Within r2SCAN with HSE06 band edges, phosphorus at the oxygen position (P_O) in cubic O3Sc2 (remark: an unsure finite-size correction; the host's gap may be too narrow; this method missed its lab check) is found to have a transition level above valence band (+7/+5) of 1.11 eV and a transition level below conduction band (+7/+5) of 4.58 eV. Within DD-r2SCAN, Be on Si's site next to Cl on C's site in 4H-SiC (P63mc) (on the hexagonal site of C and the quasi-cubic site of Si, net spin 0 μB at charge +1 and 1 μB at charge 0, in a metastable form at charge +1) is found to have a transition level above valence band (+1/0) of 2.64 eV and a transition level below conduction band (+1/0) of 0.86 eV. Within DD-r2SCAN, the tantalum–zinc complex (Ta_Sn–Zn_Sn) in rutile O2Sn (lowest-energy configuration for each charge state) (remark: not checked against measurements) is found to have a transition level above valence band (+1/0) of 1.10 eV, a pressure coefficient of the transition level's height above the valence band (+1/0) of -5 meV/GPa and a pressure coefficient of the transition level's depth below the conduction band (+1/0) of 58 meV/GPa. Within G0W0 from r2SCAN + r2SCAN+rVV10 relaxation energies, As on Al's site in GaAlSb2 (P-4m2) (an ordered alloy) (remark: spin-orbit coupling matters here, and is left out; not converged with the cell's size; not checked against measurements) is found to have a transition level above valence band (+1/0) of 0.66 eV. Within HSE06, lanthanum at the zirconium position (La_Zr) in HfO4Zr (Pc, #7) (M_tot = 3 μ_B at q = +2, M_tot = 2 μ_B at q = +1) (remark: the same atoms are lower as another defect; the spin is unsure; the host itself traps this carrier about as well) is found to have a transition level above valence band (+2/+1) of 0.47 eV and a transition level below conduction band (+2/+1) of 5.15 eV. Platinum at the zirconium position (Pt_Zr) in m-O2Zr (overall spin moment 1 μB when the defect charge is -3, 0 μB when it is -4, metastable arrangement when it is -3) was studied in HSE06 (remark: it has rearranged away from the named sites; one charge is never the lowest (negative U)), where its transition level above valence band (-3/-4) equals 3.60 eV and its transition level below conduction band (-3/-4) equals 1.69 eV. Ce on Sr's site in cubic SrTiO3 (Pm-3m) was studied in DD-RSH-CAM (remark: less sure for a partly filled d or f shell; not checked against measurements), where its transition level above valence band (+2/+1) equals 1.84 eV and its transition level below conduction band (+2/+1) equals 2.42 eV. The gold–tin complex (Au_Si–Sn_Si) in diamond cubic Si (lowest-energy configuration for each charge state) was studied in HSE06 (remark: the spin is unsure), where its transition level above valence band (0/-1) equals 0.77 eV, its pressure coefficient of the transition level's height above the valence band (0/-1) equals -2 meV/GPa and its pressure coefficient of the transition level's depth below the conduction band (0/-1) equals -15 meV/GPa.